DFT results

Crystal; Space group; Theory; Result
Pd2BeS3; C2/m, #12; Boltzmann equation in r2SCAN; "ratio of coherence conductivity κc to total lattice thermal conductivity κL at 300 K (BTE with the r2SCAN functional) 0.39 %; κL anisotropy (max/min) at 300 K from the r²SCAN phonon BTE 2.44; lattice thermal conductivity along the least conductive direction at 300 K (BTE, r2SCAN) 13.91 W m-1 K-1; mean relative phonon linewidth at 300 K (BTE, r2SCAN) 0.65 %; lattice thermal conductivity (κxx + κyy + κzz)/3 at 300 K in r2SCAN 22.3 W m-1 K-1"
Nb4SnBa6O18; R-3m, #166; Boltzmann equation in r2SCAN; "ratio of coherence conductivity κc to total lattice thermal conductivity κL at 300 K (BTE with the r2SCAN functional) 17.00 %; r2SCAN anisotropy ratio (max/min) of the lattice thermal conductivity κL at 300 K 1.5; κ_lat along the lowest-conductivity axis (T = 300 K, r²SCAN) 2.22 W m-1 K-1; average frequency-normalised phonon broadening at 300 K at the r2SCAN level 2.3 %; Tr(κL)/3 at 300 K from DFT (r2SCAN) and the Boltzmann transport equation 2.99 W m-1 K-1"
Re2KCs3N6; Aem2, #39; Boltzmann equation in r2SCAN; "ratio of coherence conductivity κc to total lattice thermal conductivity κL at 300 K (BTE with the r2SCAN functional) 17.49 %; κL anisotropy (max/min) at 300 K from the r²SCAN phonon BTE 3.34; lattice thermal conductivity along the least conductive direction at 300 K (BTE, r2SCAN) 0.52 W m-1 K-1; mean relative phonon linewidth at 300 K (BTE, r2SCAN) 4.06 %; lattice thermal conductivity (κxx + κyy + κzz)/3 at 300 K in r2SCAN 0.93 W m-1 K-1"
ZrBiO4; P-1, #2; Boltzmann equation in r2SCAN; "ratio of coherence conductivity κc to total lattice thermal conductivity κL at 300 K (BTE with the r2SCAN functional) 23.45 %; κL anisotropy (max/min) at 300 K from the r²SCAN phonon BTE 1.18; lattice thermal conductivity along the least conductive direction at 300 K (BTE, r2SCAN) 2.13 W m-1 K-1; mean relative phonon linewidth at 300 K (BTE, r2SCAN) 3.16 %; lattice thermal conductivity (κxx + κyy + κzz)/3 at 300 K in r2SCAN 2.3 W m-1 K-1"
BiSr4AsO; I4mm, #107; Boltzmann equation in r2SCAN+rVV10; "ratio of coherence conductivity κc to total lattice thermal conductivity κL at 300 K (BTE with the r2SCAN functional) 6.27 %; κL anisotropy (max/min) at 300 K from the r²SCAN phonon BTE 1.36; lattice thermal conductivity along the least conductive direction at 300 K (BTE, r2SCAN) 1.53 W m-1 K-1; mean relative phonon linewidth at 300 K (BTE, r2SCAN) 2.90 %; Tr(κL)/3 at 300 K from DFT (r2SCAN) and the Boltzmann transport equation 1.90 W m-1 K-1"
KNiF5; P21; Boltzmann equation in r2SCAN; "ratio of coherence conductivity κc to total lattice thermal conductivity κL at 300 K (BTE with the r2SCAN functional) 19.00 %; κL anisotropy (max/min) at 300 K from the r²SCAN phonon BTE 1.94; lattice thermal conductivity along the least conductive direction at 300 K (BTE, r2SCAN) 0.72 W m-1 K-1; mean relative phonon linewidth at 300 K (BTE, r2SCAN) 3.80 %; lattice thermal conductivity (κxx + κyy + κzz)/3 at 300 K in r2SCAN 1.04 W m-1 K-1"
ordered Mg0.75Cd0.25Sb2; P1, #1; Boltzmann equation in r2SCAN+rVV10; "ratio of coherence conductivity κc to total lattice thermal conductivity κL at 300 K (BTE with the r2SCAN functional) 1.21 %; κL anisotropy (max/min) at 300 K from the r²SCAN phonon BTE 1.32; lattice thermal conductivity along the least conductive direction at 300 K (BTE, r2SCAN) 2.59 W m-1 K-1; mean relative phonon linewidth at 300 K (BTE, r2SCAN) 1.18 %; Tr(κL)/3 at 300 K from DFT (r2SCAN) and the Boltzmann transport equation 2.98 W m-1 K-1"
ZnInAlO4; Cmcm; Boltzmann equation in r2SCAN; "ratio of coherence conductivity κc to total lattice thermal conductivity κL at 300 K (BTE with the r2SCAN functional) 1.93 %; κL anisotropy (max/min) at 300 K from the r²SCAN phonon BTE 1.46; lattice thermal conductivity along the least conductive direction at 300 K (BTE, r2SCAN) 14.31 W m-1 K-1; mean relative phonon linewidth at 300 K (BTE, r2SCAN) 1.51 %; lattice thermal conductivity (κxx + κyy + κzz)/3 at 300 K in r2SCAN 17.07 W m-1 K-1"